According to r²SCAN, the (111) surface of orthorhombic W₄BeB₄ (Cmcm, orthorhombic) has a surface energy of 2.42 J/m².

According to r²SCAN, the (221) surface of orthorhombic TiNiRh₂ (Cmcm, orthorhombic) has a surface energy of 2.37 J/m².

According to r²SCAN, the (111) surface of orthorhombic BaCu₂Se₂ has a surface energy of 0.53 J/m².

According to r²SCAN, the (331) surface of cubic Nb₃Ir₂SnO (Fd3̄m, cubic) has a surface energy of 1.87 J/m².

According to r²SCAN, the (131) surface of Ta3NbSi2 (Cmmm) has a surface energy of 2.68 J/m².

At the r²SCAN level, the (101) surface of monoclinic SrCaAgIO₆ (Pc, monoclinic) shows a surface energy of 0.79 J/m².

According to r²SCAN, the (11̄0) surface of triclinic NaSr₁₅Ir₈Ta₈O₄₈ (P1, triclinic) has a surface energy of 1.43 J/m².

According to r2SCAN+rVV10, the (001) surface of Sr3LaO4 (P4/mmm) has a surface energy of 0.66 J/m².

At the r2SCAN+rVV10 level, the (100) surface of monoclinic Mg₄ZnO₅ (C2/c, monoclinic) shows a surface energy of 1.21 J/m².

At the r²SCAN level, the (331) surface of cubic Cd₃GeTe₄ (P4̄3m, cubic) (remark: may be polar) shows a surface energy of 0.24 J/m².

At the r2SCAN+rVV10 level, the (21-31) surface of Sr6BeTh6F30 (R-3) shows a surface energy of 0.93 J/m².

According to r²SCAN, the (0001) surface of rhombohedral NaY₂Al₇C₇ (R3m, rhombohedral) (remark: may be polar) has a surface energy of 0.67 J/m².

At the PBEsol level, the (001) surface of orthorhombic MoOsB₂ (Imm2, orthorhombic) shows a surface energy of 3.04 J/m².

According to PBEsol, the (001) surface of monoclinic Li₄Lu₅Zr₁₀N₂₀ (C2/m, monoclinic) has a surface energy of 0.55 J/m².

At the r2SCAN+rVV10 level, the (101̄) surface of monoclinic (CO₂)₂(SO₃) (P2₁, monoclinic) shows a surface energy of 0.12 J/m².

At the r2SCAN+rVV10 level, the (112) surface of TlAgZnGeS4 (I-4) shows a surface energy of 0.46 J/m².